Simulation summary

When a surface Ru atom (bonded to O and 9 Ru, and to O of the adsorbate; 1.1 Å below the adsorbate-free surface's top heavy atom) beside the adsorbed product of the step MeOH → OMe* + H* (MeOH dissociates at a bond to H) on Ru(0001) surface with a 1/4 ML p(2×2) oxygen adlayer in hcp hollow sites (coverage 0.99 per nm²) is calculated with PBEsol ΔSCF on r2SCAN+rVV10 geometries (remark: the product may have lower forms), the Ru 3d5/2 core-level binding energy (CLBE, Fermi-level reference, aligned to one measured peak) is 280.25 eV and the Ru 3d5/2 core-level shift with respect to the substrate line is 0.26 eV.
We ran PBEsol ΔSCF on r2SCAN+rVV10 geometries on a surface Ru atom (bonded to 6 Al and 4 Ru, and to C and Co of the adsorbate; level with the adsorbate-free surface's top heavy atom) beside intact adsorbed dicobalt hexacarbonyl tert-butylacetylene on bare RuAl(110) (coverage 1.00 per nm²) (remark: its lab check passed, but had no case like this; partly dissociated, with a bond stretched by over 18%; its calibration, in a metal, may not carry over; at best metastable, as a reacted form is lower) and found that its Ru 3d5/2 core-level binding energy (CLBE, Fermi-level reference, aligned to one measured peak) is 278.96 eV.
We ran PBEsol ΔSCF on r2SCAN+rVV10 geometries on a Ru atom (in a molecule with no bond to the surface; bonded to 10 C) of intact adsorbed Ru(EtCp)2 on (0001) surface of β-Si3N4 with NH2 and NH coverages of 6.0 and 6.0 nm⁻² (coverage 0.67 per nm²) (remark: its lab check passed, but had no case like this; its calibration, in a metal, may not carry over; less sure for a transition metal in a compound) and found that its Ru 3d5/2 binding energy (referenced to the vacuum level of the adsorbate-free surface, calibrated to one measured line) is 284.62 eV.
We ran PBEsol ΔSCF on r2SCAN+rVV10 geometries on a Ru atom (bonded to 8 C) of intact adsorbed RuCpEt(CO)2 on clean TiN(100) (coverage 0.86 per nm²) (remark: its lab check passed, but had no case like this; its calibration, in a metal, may not carry over; less sure for a transition metal in a compound) and found that its Ru 3d5/2 core-level binding energy (CLBE, Fermi-level reference, aligned to one measured peak) is 280.96 eV.
We ran PBEsol ΔSCF on r2SCAN+rVV10 geometries on a Ru atom (bonded to 7 C, and to Co of the surface) of intact adsorbed tricarbonyl(1,3-cyclohexadiene)ruthenium on uncovered (0001) face of cobalt (coverage 1.19 per nm²) (remark: its lab check passed, but had no case like this; its calibration, in a metal, may not carry over; less sure for a transition metal in a compound) and found that its Ru 3d5/2 core-level binding energy (CLBE, Fermi-level reference, aligned to one measured peak) is 280.38 eV.
We ran r2SCAN ΔSCF on r2SCAN+rVV10 geometries on a Ru atom (in HO2Ru; bonded to H and 2 O, and to C of the surface) of reacted RuO4 (split into HORu (with H from the slab, on C) and 3 × O (on Si)) on CH3–Si(111) with 100% coverage of the atop sites (coverage 0.87 per nm²) (remark: its lab check passed, but had no case like this; its calibration, in a metal, may not carry over; other products may be lower; less sure, as electrons probably drifted into a level that the hole pulls down; less sure for a transition metal in a compound) and found that its Ru 3d5/2 binding energy (referenced to the vacuum level of the adsorbate-free surface, calibrated to one measured line) is 285.30 eV.